Simulation summary

Lead replacing tin (next to 6 S) in NbSnS3Se [P3m1, #156] (substitution level 1/6) was studied in r2SCAN+rVV10, where its density of electronic states g(E) within roughly 0.4 eV on either side of the Fermi level equals 0.363 states/eV per atom.

Gallium replacing cobalt in inverse Heusler Fe2CoGe (substitution level 1/8) was studied in DFT-PBEsol, where its density of electronic states g(E) within roughly 0.4 eV on either side of the Fermi level equals 0.642 states/eV per atom, its near-EF spin polarization equals -9.39 %, its total spin magnetic moment of the cell equals 40.12 μB and its highest spin moment of any atom equals 2.666 μB.

Within GAM, a neutral Ta vacancy in Ta2PtAl3 [R-3m] (24-atom cell) is found to have a density of electronic states g(E) within roughly 0.4 eV on either side of the Fermi level of 0.507 states/eV per atom.

Within DFT-r2SCAN, Sn5Se6 [C2/m, #12] is found to have a density of electronic states g(E) within roughly 0.4 eV on either side of the Fermi level of 0.382 states/eV per atom.

Selenium replacing phosphorus (9-fold site) in CaRu6P4 [P-6m2, #187] (substitution level 1/12) was studied in DFT-HSE06, where its density of electronic states g(E) within roughly 0.4 eV on either side of the Fermi level equals 0.327 states/eV per atom.

Within HISS, HfTiBi [Pnma] is found to have a density of electronic states g(E) within roughly 0.4 eV on either side of the Fermi level of 0.445 states/eV per atom.

Neutral gold on the platinum site in CaPt4Au8 [C2/m, #12] (26-atom simulation cell) was studied in DFT-HSE06, where its density of electronic states g(E) within roughly 0.4 eV on either side of the Fermi level equals 0.297 states/eV per atom.

A neutral Rh vacancy in Ca2Rh3As [R-3m] (24-atom cell) was studied in HISS+SOC, where its density of electronic states g(E) within roughly 0.4 eV on either side of the Fermi level equals 0.334 states/eV per atom.

Within vdW-DF3-opt2, nitrogen replacing boron (site 1 of 3) in Ta3W3B4 [Cm, #8] (substitution level 1/12) is found to have a density of electronic states g(E) within roughly 0.4 eV on either side of the Fermi level of 0.348 states/eV per atom.

Within optB86b-vdW, a neutral Zr-on-Bi antisite in Zr6RuBi2 [P31m] (27-atom cell) is found to have a density of electronic states g(E) within roughly 0.4 eV on either side of the Fermi level of 1.021 states/eV per atom.

CaFeCoC2 [I-4m2, #119] was studied in AM05, where its density of electronic states g(E) within roughly 0.4 eV on either side of the Fermi level equals 0.421 states/eV per atom.

A neutral Fe-on-Ti antisite (site 2 of 2) in Ti3FePd12 [P-6m2] (48-atom cell) was studied in r2SCAN+rVV10, where its density of electronic states g(E) within roughly 0.4 eV on either side of the Fermi level equals 0.489 states/eV per atom, its near-EF spin polarization equals -8.54 %, its total spin magnetic moment of the cell equals 18.36 μB and its highest spin moment of any atom equals 3.680 μB.

Within OFR2, neutral calcium on the plutonium site in CaPuO4 [R-3m, #166] (24-atom simulation cell) (remark: doubtful) is found to have a density of electronic states g(E) within roughly 0.4 eV on either side of the Fermi level of 0.378 states/eV per atom and a near-EF spin polarization of 17.79 %.

Within HISS, yttrium replacing tin in delta-AuSn [P63/mmc, #194] (dopant: Y, 25%) is found to have a density of electronic states g(E) within roughly 0.4 eV on either side of the Fermi level of 0.334 states/eV per atom.

A neutral gallium vacancy defect (site 2 of 5) in ordered BaIn0.5Ga3.5 [P-4m2, #115] (30-atom simulation cell) was studied in r2SCAN+SOC, where its density of electronic states g(E) within roughly 0.4 eV on either side of the Fermi level equals 0.273 states/eV per atom.

Within DFT-PBEsol, P substituting for Ge (site 4 of 8) in Sn3Si5Ge8 [R3m] (4.17% P) is found to have a density of electronic states g(E) within roughly 0.4 eV on either side of the Fermi level of 0.161 states/eV per atom.

Within MS-PBEl, a neutral tantalum vacancy defect (11-fold site) in Ta5AlSi2 [I4/mcm, #140] (32-atom simulation cell) is found to have a density of electronic states g(E) within roughly 0.4 eV on either side of the Fermi level of 0.408 states/eV per atom.

Within DFT-PBEsol, Sc5GeTe5 [P-1, #2] is found to have a density of electronic states g(E) within roughly 0.4 eV on either side of the Fermi level of 0.296 states/eV per atom.

Within DFT-PBEsol, a neutral zinc vacancy defect in Y3Zn2Ga [P-3m1, #164] (36-atom simulation cell) is found to have a density of electronic states g(E) within roughly 0.4 eV on either side of the Fermi level of 0.826 states/eV per atom.

Within DFT-r2SCAN, silicon replacing germanium in Sc4Ru7Ge6 [Im-3m, #229] (substitution level 1/12) is found to have a density of electronic states g(E) within roughly 0.4 eV on either side of the Fermi level of 0.704 states/eV per atom.

ordered MnSi1.5Ge0.5 [Amm2, #38] was studied in DFT-r2SCAN, where its density of electronic states g(E) within roughly 0.4 eV on either side of the Fermi level equals 0.225 states/eV per atom, its near-EF spin polarization equals 71.62 %, its frequency of the highest optical mode at Γ in the computed cell equals 470.8 cm-1, its highest spin moment of any atom equals 1.211 μB, its mL (most magnetic element) equals 0.001 μB and its energy of mixing ΔE_mix (reference states: MnSi2 and MnGe2, both in space group I4/mmm) equals 50.31 meV/atom.

Within optB88-vdW, CrRu5 [P1, #1] is found to have a density of electronic states g(E) within roughly 0.4 eV on either side of the Fermi level of 0.942 states/eV per atom.

Within DFT-r2SCAN, cadmium replacing platinum (next to 3 Pt and 3 Te) in mitrofanovite Pt3Te4 (substitution level 1/12) is found to have a density of electronic states g(E) within roughly 0.4 eV on either side of the Fermi level of 0.326 states/eV per atom.

A neutral O interstitial in In2BNP2 [P3m1] (24-atom cell) was studied in DFT-r2SCAN, where its density of electronic states g(E) within roughly 0.4 eV on either side of the Fermi level equals 0.076 states/eV per atom.

Within DFT-r2SCAN, CaAgAl6 [P4/mmm] is found to have a density of electronic states g(E) within roughly 0.4 eV on either side of the Fermi level of 0.227 states/eV per atom.

Within DFT-HSE06, silver replacing platinum in PtCu6 [R-3m, #166] (substitution level 1/4) is found to have a density of electronic states g(E) within roughly 0.4 eV on either side of the Fermi level of 0.226 states/eV per atom.

A neutral aluminum vacancy defect (site 2 of 4) in TiWPt2Al4 [Pmm2, #25] (32-atom simulation cell) was studied in DFT (LDA), where its density of electronic states g(E) within roughly 0.4 eV on either side of the Fermi level equals 0.629 states/eV per atom.

Within HISS, neutral indium on the tin site in Ba5In2Sn [Fmmm, #69] (32-atom simulation cell) is found to have a density of electronic states g(E) within roughly 0.4 eV on either side of the Fermi level of 0.838 states/eV per atom.

Within HISS, the (100) surface of TiCu2 [Cmcm] (11.8 Å film) is found to have a density of electronic states g(E) within roughly 0.4 eV on either side of the Fermi level of 0.600 states/eV per atom.

Cd substituting for Al in Ca2Zn3Ga4Al [P-4m2] (1 in 4) was studied in vdW-DF3-opt2, where its density of electronic states g(E) within roughly 0.4 eV on either side of the Fermi level equals 0.320 states/eV per atom.

Within DFT-PBEsol, Y2NiZn [Fm-3m, #225] is found to have a density of electronic states g(E) within roughly 0.4 eV on either side of the Fermi level of 0.687 states/eV per atom, a polycrystalline shear modulus in the Voigt-Reuss-Hill approximation of 36.86 GPa, an isotropic Young's modulus in the Voigt–Reuss–Hill (VRH) scheme of 95.87 GPa, an elastic modulus C11 of 129.5 GPa, an elastic modulus C12 of 55.39 GPa and an elastic modulus C44 of 36.71 GPa.

Within DFT-r2SCAN, neutral silver on the indium site in Mg3AgIn [Pm-3m, #221] (30-atom simulation cell) is found to have a density of electronic states g(E) within roughly 0.4 eV on either side of the Fermi level of 0.310 states/eV per atom.